First-principles data

PET-OMAD-S (machine-learned potential) predicts that orthorhombic AgAu5 (Cmmm) ([010] axis strained by +1%, remaining dimensions unchanged) has an energy relative to the unstrained cell of 0.869 meV/atom and a uniaxial stress, positive in tension of 1.645 GPa.
r2SCAN meta-GGA predicts that tetragonal Mg2SeTe (I-42d) (ε_biax = -0.75% in the (100) plane) has an energy relative to the unstrained cell of 0.466 meV/atom and a mean in-plane stress, positive in tension of -0.331 GPa.
rigid-ion Morse (force field) gives BaSr5Si2O10 (Fmm2) (-2.4% biaxial strain in the (001) plane) an energy relative to the unstrained cell of 7.610 meV/atom and a mean in-plane stress, positive in tension of -3.283 GPa.
DFT (PBEsol) gives silicon-III (ε_biax = -2.4% in the (001) plane) an energy relative to the unstrained cell of 12.71 meV/atom and a mean in-plane stress, positive in tension of -4.995 GPa.
CHGNet 0.3.0 (machine-learned potential) gives orthorhombic Cu3BaO4 (Cmmm) ([001] axis strained by +4.5%, remaining dimensions unchanged) an energy relative to the unstrained cell of 4.087 meV/atom and a uniaxial stress, positive in tension of 1.930 GPa.
DFT-LDA predicts that monoclinic ZnAg2SiSSe3 (Cm) (ε_biax = -0.8% in the (100) plane) has an energy relative to the unstrained cell of 0.995 meV/atom and a mean in-plane stress, positive in tension of -0.899 GPa.
Stillinger-Weber (force field) gives trigonal Zn3Hg2Cd3S8 (P3m1) (ε_biax = -1% in the (0001) plane) an energy relative to the unstrained cell of 2.086 meV/atom and a mean in-plane stress, positive in tension of -1.480 GPa.
vdW-DF3-opt2 predicts that cubic InPtZrLi (F-43m) (ε_biax = -1% in the (001) plane) has an energy relative to the unstrained cell of 1.785 meV/atom and a mean in-plane stress, positive in tension of -1.598 GPa.
PET-MAD-S 1.6 (machine-learned potential) predicts that tetragonal Sc3S4 (I4/mmm) (ε_biax = +1.6% in the (100) plane) has an energy relative to the unstrained cell of 6.201 meV/atom and a mean in-plane stress, positive in tension of 3.016 GPa.
SevenNet-l3i5 (machine-learned potential) gives monoclinic OsCs2O2F4 (C2/m) (under uniaxial strain of +2.4% in the [001] direction) an energy relative to the unstrained cell of 0.489 meV/atom and a uniaxial stress, positive in tension of 0.305 GPa.
r2SCAN meta-GGA gives Ba2MgInZn2Ga4 (C222) (-1.5% biaxial strain in the (001) plane, other dimensions held) an energy relative to the unstrained cell of 4.152 meV/atom and a mean in-plane stress, positive in tension of -1.949 GPa.
r2SCAN+SOC predicts that TeO2 (C2) (-3% biaxial strain in the (100) plane) has an energy relative to the unstrained cell of 5.331 meV/atom and a mean in-plane stress, positive in tension of -1.785 GPa.
DFT (PBEsol) predicts that orthorhombic AlB2PAs2 (Imm2) ([010] axis strained by +3.6%, remaining dimensions unchanged) has an energy relative to the unstrained cell of 14.56 meV/atom and a uniaxial stress, positive in tension of 8.076 GPa.
r2SCAN meta-GGA gives rock-salt yttrium nitride (Fm-3m) (under uniaxial strain of -1.5% in the [001] direction) an energy relative to the unstrained cell of 3.288 meV/atom and a uniaxial stress, positive in tension of -4.920 GPa.
PET-OMAD-S+D3(BJ) (machine-learned potential) predicts that 3R-tungsten diselenide (ε_biax = +1% in the (0001) plane) has an energy relative to the unstrained cell of 2.865 meV/atom and a mean in-plane stress, positive in tension of 2.455 GPa.
MACE-MPA-0 (machine-learned potential) predicts that hexagonal ScLu3B8 (P6/mmm) (ε_biax = +2% in the (11-20) plane) has an energy relative to the unstrained cell of 11.83 meV/atom and a mean in-plane stress, positive in tension of 8.338 GPa.